Simulation summary

## a-InGaZnO4, O atom (bonded to 3 In and 1 Zn; 3.45 Å from the defect) at interstitial H (charge +1; as a hydroxyl; nearest metals In at 2.5 Å, In at 2.7 Å, In at 2.7 Å, Ga at 2.7 Å and Ga at 2.8 Å)
LAK on r²SCAN geometries results
remark: such values missed their lab check; a learned potential made the glass
¹⁷O quadrupole coupling constant (C_Q): -2.70 MHz

## amorphous In-Ga-Zn oxide (In:Ga:Zn = 10:1:1), O atom (bonded to 3 In; 2.51 Å from the defect) at an O vacancy (charge +2; the missing O was bonded to 4 In; nearest metals In at 2.2 Å, In at 2.5 Å, In at 2.6 Å, In at 2.6 Å and In at 3.7 Å)
LAK on r²SCAN geometries results
remark: such values missed their lab check; a learned potential made the glass
¹⁷O quadrupole coupling constant (C_Q): 5.81 MHz

## amorphous In-Ga-Zn-O (In:Ga:Zn = 2:1:2), O atom (bonded to 1 In, 1 Ga and 2 Zn; 3.63 Å from the defect) at an O vacancy (charge +2; the missing O was bonded to 1 Ga and 3 Zn; nearest metals Ga at 1.8 Å, Zn at 2.0 Å, Zn at 2.2 Å, Zn at 2.7 Å and In at 3.6 Å)
HSE06 on r²SCAN geometries results
remark: such values missed their lab check; a learned potential made the glass
¹⁷O quadrupole coupling constant (C_Q): 3.20 MHz

## amorphous In-Ga-Zn-O (In:Ga:Zn = 1:3:2), O atom (bonded to 3 Ga; 3.25 Å from the defect) at interstitial H (charge -1; as H on metal; nearest metals Ga at 1.6 Å, Zn at 1.8 Å, Ga at 3.0 Å, Ga at 3.3 Å and Zn at 3.4 Å)
HSE06 on r²SCAN geometries results
remark: such values missed their lab check; a learned potential made the glass; usually not the lowest form at this charge
¹⁷O quadrupole coupling constant (C_Q): 4.06 MHz

## a-InGaO (In:Ga = 3:1), O atom (bonded to 2 In and 1 Ga at 1.81 to 2.13 Å), defect-free quenched configuration #1
DFT (r2SCAN) results
remark: such values missed their lab check; a learned potential made the glass
¹⁷O quadrupole coupling constant (C_Q): 5.08 MHz
EFG asymmetry parameter η: 0.76

## amorphous In-Ga-Zn-O (In:Ga:Zn = 1:1:2), O atom (bonded to 2 In and 2 Zn at 2.01 to 2.31 Å), defect-free quenched configuration #4
r²SCAN with semicore states results
remark: such values missed their lab check; a learned potential made the glass; the sign means little, as η is near 1
¹⁷O quadrupole coupling constant (C_Q): -3.00 MHz

## amorphous In-Ga-Zn-O (In:Ga:Zn = 1:2:1), O atom (bonded to 3 Ga; 2.93 Å from the defect) at an O vacancy (charge 0; the missing O was bonded to 1 In and 2 Ga; nearest metals Ga at 1.4 Å, In at 1.7 Å, Ga at 2.9 Å, Zn at 3.3 Å and Ga at 3.4 Å)
DFT (r2SCAN) results
remark: such values missed their lab check; a learned potential made the glass
¹⁷O quadrupole coupling constant (C_Q): 3.60 MHz
EFG asymmetry parameter η: 0.58

## amorphous In-Ga-Zn-O (In:Ga:Zn = 2:1:1), O atom (neighbours Ga at 1.85 Å (which has 4 O), Zn at 1.99 Å (4 O), In at 2.07 Å (4 O); 2.1 Å from the defect) at an O vacancy (charge +2; the missing O was bonded to 2 In and 1 Zn; nearest metals In at 2.5 Å, In at 2.5 Å, Zn at 2.6 Å, Ga at 2.7 Å and Ga at 3.4 Å)
DFT (r2SCAN) results
remark: such values missed their lab check; a learned potential made the glass
¹⁷O quadrupole coupling constant (C_Q): 4.95 MHz
EFG asymmetry parameter η: 0.27

## amorphous In-Ga-Zn-O (In:Ga:Zn = 1:3:6), O atom (bonded to 1 In and 2 Zn; 3.63 Å from the defect) at an O vacancy holding one H (charge +1; as H on metal; the missing O was bonded to 2 In, 1 Ga and 1 Zn; nearest metals In at 1.8 Å, Zn at 2.2 Å, Ga at 2.2 Å, In at 2.5 Å and Zn at 3.4 Å)
HSE06 on r²SCAN geometries results
remark: such values missed their lab check; a learned potential made the glass; includes a lasting rearrangement of the glass
¹⁷O quadrupole coupling constant (C_Q): 4.76 MHz

## a-In2O3, O atom (bonded to 4 In; 2.40 Å from the defect) at interstitial H (charge -1; as H on metal; nearest metals In at 1.9 Å, In at 1.9 Å, In at 2.7 Å, In at 2.7 Å and In at 3.4 Å)
HSE06 on r²SCAN geometries results
remark: such values missed their lab check; a learned potential made the glass; usually not the lowest form at this charge; includes a lasting rearrangement of the glass
¹⁷O quadrupole coupling constant (C_Q): -1.54 MHz

## amorphous In-Ga-Zn oxide (In:Ga:Zn = 3:1:1), O atom (bonded to 3 In and 1 Zn; 3.55 Å from the defect) at interstitial H (charge -1; as a hydroxyl; nearest metals In at 2.5 Å, Zn at 2.7 Å, In at 2.7 Å, In at 2.8 Å and In at 3.1 Å)
LAK on r²SCAN geometries results
remark: such values missed their lab check; a learned potential made the glass; it may ionize in a larger cell; metals trap two of the electrons, and in HSE06 such forms are almost never as stable as charge +1; includes a lasting rearrangement of the glass
¹⁷O quadrupole coupling constant (C_Q): 2.54 MHz

## amorphous In-Zn oxide (In:Zn = 5:1), O atom (bonded to 3 In; 3.49 Å from the defect) at an O vacancy (charge +2; the missing O was bonded to 3 In and 1 Zn; nearest metals Zn at 2.5 Å, In at 2.6 Å, In at 2.7 Å, In at 2.7 Å and In at 3.0 Å)
LAK on r²SCAN geometries results
remark: such values missed their lab check; a learned potential made the glass
¹⁷O quadrupole coupling constant (C_Q): 3.81 MHz

## a-GaZnO (Ga:Zn = 1:5), O atom (bonded to 4 Zn; 3.03 Å from the defect) at an O vacancy (charge 0; the missing O was bonded to 4 Zn; nearest metals Zn at 1.4 Å, Zn at 1.9 Å, Zn at 1.9 Å, Ga at 3.3 Å and Zn at 3.5 Å)
LAK on r²SCAN geometries results
remark: such values missed their lab check; a learned potential made the glass
¹⁷O quadrupole coupling constant (C_Q): -1.59 MHz

## amorphous In-Ga-Zn-O (In:Ga:Zn = 3:1:2), O atom (bonded to 2 In and 1 Zn; 3.42 Å from the defect) at an O vacancy (charge 0; the missing O was bonded to 1 In, 2 Ga and 1 Zn; nearest metals In at 1.7 Å, Ga at 2.0 Å, Zn at 2.1 Å, Ga at 2.2 Å and In at 3.7 Å)
LAK on r²SCAN geometries results
remark: such values missed their lab check; a learned potential made the glass; it may ionize in a larger cell
¹⁷O quadrupole coupling constant (C_Q): 4.73 MHz